According to r²SCAN, orthorhombic BaMgO$_{2}$ (No. 51) (remark: doubtful: the cell and its end members may not have kept one structure) has a mixing enthalpy with respect to P63/mmc BaO and P63/mmc MgO of 552.0 meV/atom. According to vdW-DF2, CaCuO2 (P4/mmm) has a mean atomic volume of 12.8 Å³ per atom. At the PET-OMAD-S (machine-learned potential) level, monoclinic AlGa$_{2}$P$_{2}$Sb (No. 8) (under biaxial strain of +1% in the (100) plane) shows a ΔE vs. the undeformed cell of 2.069 meV/atom and a direction-averaged in-plane stress σ$_{ip}$ (positive for tension) of 1.430 GPa. According to AM05, orthorhombic ScTi$_{2}$N$_{3}$ (No. 71) has a mean atomic volume of 9.8 Å³ per atom.